According to DFT-r2SCAN, a vacancy on the In sublattice of ZB InAs (charge state -3) (remark: a lower structure may have been missed; this charge state may not be the stable one) has an arsenic–vacancy separation for the 4 closest arsenic atoms of 2.26 Å.